Computed values

| crystal | symmetry | case | method | remark | result |
|---|---|---|---|---|---|
| clean W(110) | - | Hf(NO3)4 adsorbed on a full inhibitor layer of acetylacetone (enol) (bound by Hacac → C5H7O2* + ½ H2; 2.7 per nm²), 1.48 nm² cell | r²SCAN+rVV10 | not checked against measurements | molecular E_ads, negative for exothermic adsorption -0.83 eV |
| α-cristobalite SiO2(101) surface with 4.9 single silanol groups per nm² | - | band of the umbrella of CH3 bonded to N (2 modes per cell) at the reacting site after the step O-Hf(C5H5)(NMe2)2* → O-HfH(C5H5)(NMe2)* + MeN=CH2 (earlier: HfCp(NMe2)3 binds at O-H and loses NMe2 as HNMe2), 1.6 nm² cell | PBEsol | not checked against measurements; the product may have lower forms | per-cell infrared absorption intensity for light polarized normal to the surface 1.6 km/mol |
| Si(111) surface whose outermost atoms are each bonded to one terminal H | - | ordered monolayer of the alkyne C6H10 (Si-H* + R-C≡CH → Si-CH=CHR*, R = butyl), 5.21 molecules per nm², 2 per cell | r²SCAN+rVV10 on rev-vdW-DF2 geometries | not checked against measurements | ΔE_rxn per molecule (vs uncoated surface + gas, negative if favourable) -2.17 eV |
| Si4O5N2/Si(001) | - | Si atom (bonded to 3 Si at 2.35 to 2.45 Å; 2.4 Å from the defect's centre; 3.3 Å into the Si from the interface) at a Si vacancy (charge -1; spin moment 1 μB; 1.8 Å into the Si from the interface) in a stack | HSE06 ΔSCF | atoms' shifts narrowly missed their lab check; one small model of the interface; the mean of any spin-split line; the frozen core made Si's shifts 12% too large in test molecules | Si 2p core-level shift relative to the same atom in the defect-free structure -1.35 eV |
| neutral Si–N hydrolysis of Si(NH2)2F-NHSiH3 (Si3N4 cluster model) in water | - | 6 further explicit waters, in pure water, an alternative to the lowest path found, associative path | LC-ωPBE-D3(BJ)/SMD//B3LYP-D4 | this method missed its lab check; ωB97M-V's Si-N barriers are far below those from measured etch rates | largest free energy barrier at 25 °C measured from the reactants or any preceding minimum 61.2 kJ mol⁻¹ |
| [Hf(OH)4(H2O)2](aq) + NH2OH(aq) = [Hf(NH2O)(OH)3(H2O)2](aq) + H2O | - | ligand, in any protonation state: hydroxylamine | ωB97M-V/SMD//B3LYP-D4 with 12 explicit outer waters plus a DLPNO-CCSD(T) correction found without them | not checked against measurements, and ωB97M-V/SMD's mean absolute error on binding constants is 1.8 log units | decimal logarithm of the equilibrium constant K at 25 °C 6.2 |
| MnP-type NiSi | Pnma | Cr on Ni's site next to a vacancy of Ni, in the lowest form on its migration path | RPBE | a rival form or path lies close; not checked against measurements | defect relaxation volume -1.6 Å3 |
| dissociative electron ionisation of an isolated SnHF2 molecule giving neutral SnHF, F⁺ and 2 outgoing electrons | - | - | r²SCAN-D4//ωB97X-D3(BJ) | not checked against measurements | thermodynamic threshold energy at 0 K 21.23 eV |